Calculated properties

DFT-PBEsol predicts that Ar diffusion in bulk Rh (remark: the same calculation in r2SCAN missed its lab check) has a migration barrier of the Ar_Rh–V_Rh complex of 2.48 eV.